DFT results

DFT-HSE06 predicts that trigonal Sr3Mg2Cu2P4 (space group P-3m1) has a calculated energy gap of 1.0 eV.
DFT-r2SCAN predicts that tetragonal LaRhAgSn2 (space group P4/nmm) has a calculated energy gap of 0.0 eV.